First-principles data

Crystal, Space group, Case, Theory, Remark, Result
gaseous Rh(NH2)(chd)⁺, -, "doublet, cation of: amido(1,3-cyclohexadiene)rhodium", ωB97X-D3(BJ), -, Rh–N distance 1.878 Å; shortest Rh–C bond length (central atom to ligand) 2.065 Å; maximum centre-to-ligand Rh–C distance 2.318 Å; N-Rh-chd angle 135 degrees
wurtzite ZnO containing 33.3 at.% magnesium relative to total cations, -, "(0001) film, -3% biaxial strain, one Zn32Mg16O48 SQS", DFT-PBEsol, the same calculation in r2SCAN+rVV10 missed its lab check, "ordinary component of the high-frequency dielectric tensor, E ⊥ c 4.07; ε_∞,∥ 4.23"
monoclinic P21/c HfO2 doped with 6.25% Ti on the cation sites, -, "Hf30Ti2O64 SQS supercell, one configuration, matched to the polar phase's (111) plane at -3% biaxial strain, own lowest-energy orientation", r2SCAN+rVV10, the monoclinic phase is strongly distorted, effective coordination number (ECN) of Ti 5.2; mean bond length around Ti 1.949 Å; effective coordination number (ECN) of Hf 6.4; mean bond length around Hf 2.101 Å; effective coordination number (ECN) of O 3.2; mean bond length around O 2.094 Å
amorphous Al2O3 with 7.2 OH per nm², -, "I atom (in I3Si; bonded to Si; one of 3 alike) of reacted SiI4 (split into I3Si (on O) and I (with no bond to the surface)), coverage 0.90 per nm²", PBEsol ΔSCF on r2SCAN+rVV10 geometries, "not checked against measurements; one small patch, and a learned potential made the glass; the surface is metastable, as it has a lower form; other products may be lower", I 3d5/2 XPS chemical shift referenced to the I atom bonded to Si in the free SiI4 molecule -1.21 eV
monoclinic zirconia, P2_1/c, "carbon replacing oxygen paired with interstitial hydrogen, charge 0, spin 1/2, on the O site with 3 Zr at a mean 2.09 Å, about C1 symmetry, nucleus: H with 1 C at 1.10 Å and 1 Zr at 2.25 Å, part of the defect, 1.1 Å from the atom with the most spin", DD-PBE0 on HSE06 geometries, this charge is never the stable one, isotropic component of the ¹H hyperfine tensor -35.7 MHz; ¹H dipolar hyperfine coupling T (A∥ = a_iso + 2T) -15.8 MHz; spin density integrated over the atom's Voronoi cell 0.064 electrons
wurtzite GaN containing 8.33 at.% indium relative to total cations, -, "single-domain (0001) epitaxial film, -2% biaxial strain, alloy modeled by one Ga44In4N48 SQS", DFT-PBEsol, the same calculation in r2SCAN+rVV10 missed its lab check, "piezoelectric charge constant d33,f of a clamped film, perpendicular to the film plane 1.44 pm/V"
elementary step SiH2Br2* + * → SiH2Br* + Br* on Mo(110), -, -, r2SCAN+rVV10//rev-vdW-DF2, the same calculation in rev-vdW-DF2 missed its lab check; it probably has a faster way to split; further bonds break past the saddle, barrier height from the adsorbed reactant to the transition state 0.17 eV; E_TS − E(gas-phase reactant) -2.86 eV
unpassivated clean AlAs(110) surface, -, "reaction PH3(g) → PH2* + H* (dissociative adsorption; PH2 goes to the Al atom and H to the As atom) at two bonded surface atoms (bare Al and bare As), lateral cell area of 1.36 nm²", HSE06-D3(BJ)//r2SCAN+rVV10, not checked against measurements, adsorption energy before reaction (negative if bound) -1.16 eV; E_rxn (product vs. separated reactants) -0.81 eV
hydroxylated anatase TiO2(001) surface (4.7 terminal OH/nm²), -, "Cl atom (in Cl2Ti; bonded to Ti; accepting an H bond from O; one of 2 alike) of the adsorbed product of the step O-H* + O-TiCl3* → (O)2TiCl2* + HCl (earlier: TiCl4 binds at O-H and loses Cl as HCl), adsorbed at a surface density of 0.78 × 10¹⁴ per cm²", r2SCAN ΔSCF on r2SCAN+rVV10 geometries, "its lab check passed, but had no case like this; the real surface's full reconstruction is left out; the product may have lower forms", "Cl 2p3/2 binding energy (referenced to the vacuum level of the adsorbate-free surface, calibrated to one measured line) 204.43 eV"
hydroxylated (101) face of α-cristobalite SiO2 with 4.9 OH nm⁻² present as single silanols, -, "band of the bend of OH bonded to Si (2 modes per cell) at the reacting site after the step O-H* + Si(nPr)Cl3 → O-SiCl3* + C3H8, A_cell = 1.6 nm²", r2SCAN+rVV10, "not checked against measurements; the product may have lower forms; less sure, as it couples to atoms that were held", per-cell infrared absorption intensity for light polarized normal to the surface 88 km/mol
cubic aluminum phosphide, -, interstitial tantalum, DD-RSH-CAM, a lower state may be missing; a charge may not be stable; this method missed its lab check, highest stable charge state 3 e; minimum stable charge state -1 e
"hydroxylated monoclinic HfO2(-111), with 2.3 terminal OH and 2.3 bridging OH per nm²", -, "Hf atom (in C2H7HfNO; bonded to O and N, and to 3 O of the surface) of the adsorbed product of the step (O)2Hf(NMe2)2* + H2O → (O)2Hf(NMe2)(OH)* + HNMe2 (earlier: Hf(NMe2)4 binds at O-H and loses NMe2 as HNMe2, then the grafted group loses NMe2 as HNMe2 to another O-H), coverage 0.76 per nm²", PBEsol ΔSCF on r2SCAN+rVV10 geometries, "its lab check passed, but had no case like this; the product may have lower forms; less sure for a transition metal in a compound", ΔBE(Hf 4f7/2) vs. the substrate peak -0.34 eV
gaseous SiF2(SMe)⁺, -, cation of: difluoro(methanethiolato)silicon, ωB97M-V//ωB97X-D3(BJ), -, spin degeneracy of the electronic ground state 1
the gas-phase reaction MoHBr4 → MoBr3 + HBr, -, -, ωB97M-V//PBE0-D3(BJ), "not checked against measurements; unsure, as CCSD(T) disagrees; spin-contaminated; the products need a change of spin", "ΔH^‡(298 K), single step 84.1 kJ mol⁻¹; one-step Gibbs energy of the transition state relative to the reactants at 298 K and 1 bar 79 kJ mol⁻¹; one-step Gibbs energy of the transition state relative to the reactants at 500 K and 1 bar 76 kJ mol⁻¹; one-step Gibbs energy of the transition state relative to the reactants at 700 K and 1 bar 73 kJ mol⁻¹"
rock salt-type AlN:Er (41.7% of cations), -, "cell and ions relaxed to zero stress, single Al28Er20N48 SQS cell", HSE06 on r2SCAN+rVV10 geometries, not checked against measurements; 4f levels left out, "valence-band-edge shift from the wurtzite phase, referenced to the anions 0.69 eV; CBM offset from the wurtzite phase with alignment at the anions -0.59 eV"
Ge (germanium), -, "substitutional nitrogen, at the experimental lattice parameters, charge state -1", DFT (r2SCAN), -, average Bader charge of 3 Ge atoms 1.9 Å from the defect center 0.51 e; atoms-in-molecules (AIM) charge of one germanium atom 3.1 Å from the defect's center 0.01 e; average Bader charge of 2 Ge atoms 3.3 Å from the defect center -0.01 e; atoms-in-molecules (AIM) charge of one germanium atom 3.4 Å from the defect's center -0.01 e; average Bader charge of 6 Ge atoms 3.9 Å from the defect center -0.01 e; average Bader charge of 2 Ge atoms 4.0 Å from the defect center -0.01 e